r²SCAN run on LiBC(1 0 0) (space group I41md) finished: surface energy = 1.10 J m⁻²
r2SCAN+rVV10 run on VSBr(1 0 -2) (space group P21/m) finished: surface energy = 0.28 J m⁻²
r2SCAN+rVV10 run on As2Te3 (space group P63cm), (11-20) surface finished: surface energy = 0.28 J m⁻²
r²SCAN run on Zr4MnSi (space group P4/mcc), (110) surface finished: surface energy = 2.24 J m⁻²